Simulation summary

When a neutral Sb-on-In antisite in Ni6In2SnSb [P-6m2] (30-atom cell, from the pure elements) is calculated with vdW-DF2, the formation energy is -0.18 eV.

When a neutral Co monovacancy in orthorhombic scandium cobalt arsenide (Sc5Co2As) [No. 69] (supercell size: 32 atoms, reference: pure elements) is calculated with PBEsol, the formation energy is 1.15 eV.

We ran LDA on neutral antisite Al on the Ru sublattice (site 2 of 2) in tetragonal Ru-Co-Al compound Ru2CoAl3 [No. 129] (supercell size: 24 atoms, reference: pure elements) (remark: doubtful: it includes the strain energy of another functional's geometry) and found that its formation energy is 0.16 eV.

We ran SevenNet-0 (machine-learned potential) on a neutral Tl monovacancy (site 2 of 2) in rhombohedral thallium oxide (Tl2O) [No. 166] (24-atom host supercell, O-rich regime) (remark: doubtful: it includes the strain energy of another functional's geometry) and found that its formation energy is -0.35 eV.

We ran optB88-vdW on a neutral Zr monovacancy (12-fold site) in orthorhombic Zr3Co4Ge2Si2 [No. 71] (supercell size: 33 atoms, reference: pure elements) (remark: doubtful: it includes the strain energy of another functional's geometry) and found that its formation energy is 3.88 eV.

We ran PBEsol on a neutral Ge vacancy (site 1 of 4) in Ge2Si5 [Cm] (42-atom cell, Si-rich) (remark: doubtful: it relaxed to a cell whose proportions differ from the given one's by over 8%) and found that its formation energy is 2.63 eV.

We ran r2SCAN on a neutral O monovacancy (site 4 of 8) in monoclinic lanthanum aluminum tantalum oxide (LaAlTa2O8) [No. 8] (supercell size: 48 atoms, reference: pure elements) and found that its formation energy is 6.97 eV.

We ran SCAN on the neutral Na self-interstitial in orthorhombic sodium barium nickel oxide (NaBa2Ni3O6) [No. 69] (supercell size: 24 atoms, reference: pure elements) (remark: doubtful: it includes the strain energy of another functional's geometry) and found that its formation energy is -0.08 eV.

We ran BEEF-vdW on a neutral Se monovacancy (site 2 of 6) in a sheet of SnPt3S2Se6 (supercell size: 36 atoms, reference: pure elements) (remark: doubtful: it includes the strain energy of another functional's geometry) and found that its formation energy is 1.51 eV.

When a neutral Ge interstitial in Mo2Ge3 [C2/m] (30-atom cell, Mo-rich) is calculated with MACE-MPA-0 (machine-learned potential), the formation energy is 0.80 eV.

We ran HSE06 on neutral antisite Ge on the Hf sublattice in orthorhombic HfGeO4 [No. 18] (supercell size: 24 atoms, reference: pure elements) (remark: doubtful: it includes the strain energy of another functional's geometry) and found that its formation energy is 6.18 eV.

We ran PET-OMAD-S (machine-learned potential) on a neutral Hf-on-Rh antisite in Hf3Rh2Al3 [P-62m] (24-atom cell, from the pure elements) and found that its formation energy is 3.58 eV.

When neutral antisite W on the Ti sublattice in tetragonal Ti-W-In compound Ti2WIn [No. 123] (supercell size: 32 atoms, reference: pure elements) is calculated with PBEsol, the formation energy is 0.88 eV.

We ran OFR2 on a neutral Pd-on-Sn antisite (site 2 of 3) in Sr2PdCu3Sn4 [P-4m2] (30-atom cell, from the pure elements) (remark: doubtful: it includes the strain energy of another functional's geometry) and found that its formation energy is 0.16 eV.

When a neutral As monovacancy in monoclinic Cd3AsI3 [No. 6] (supercell size: 28 atoms, reference: pure elements) is calculated with r²SCAN+rVV10 (remark: doubtful: it includes the strain energy of another functional's geometry), the formation energy is 2.49 eV.

We ran PET-OMat-S (machine-learned potential) on a neutral Mn monovacancy (9-fold site) in rhombohedral manganese germanide (Mn12Ge5) [No. 155] (34-atom host supercell, Mn-rich regime) and found that its formation energy is 0.51 eV.

When a neutral O monovacancy (site 4 of 4) in monoclinic ordered LuTa0.5Nb0.5O4 [No. 3] (supercell size: 24 atoms, reference: pure elements) is calculated with r²SCAN+D3(BJ) (remark: doubtful: it includes the strain energy of another functional's geometry), the formation energy is 6.73 eV.

When a neutral Cd monovacancy in tetragonal cadmium oxide (CdO) [No. 87] (24-atom host supercell, Cd-rich regime) is calculated with optB86b-vdW (remark: doubtful: it includes the strain energy of another functional's geometry), the formation energy is 4.69 eV.

We ran r2SCAN on a neutral C vacancy in Si3C [Cmcm] (32-atom cell, C-rich) and found that its formation energy is 1.13 eV.

We ran r2SCAN on a neutral Pd monovacancy (site 2 of 3) in orthorhombic Fe-Pt-Pd compound Fe4PtPd3 [No. 51] (supercell size: 32 atoms, reference: pure elements) and found that its formation energy is 2.01 eV.

When a neutral In interstitial in Y3Pt2AgIn3 [P31m] (27-atom cell, from the pure elements) is calculated with r2SCAN, the formation energy is 2.59 eV.

When neutral antisite Sn on the Ca sublattice in tetragonal Ca-Zn-Sn compound CaZn2Sn2 [No. 129] (supercell size: 30 atoms, reference: pure elements) is calculated with PBEsol, the formation energy is 2.34 eV.

When a neutral Bi monovacancy in hexagonal Ba-Cu-Bi compound BaCuBi [No. 187] (supercell size: 24 atoms, reference: pure elements) is calculated with MACE-MPA-0 (machine-learned potential), the formation energy is 2.72 eV.

We ran r2SCAN on a neutral O monovacancy in haydeeite (MgH6Cu3O6Cl2) (supercell size: 36 atoms, reference: pure elements) and found that its formation energy is 3.53 eV.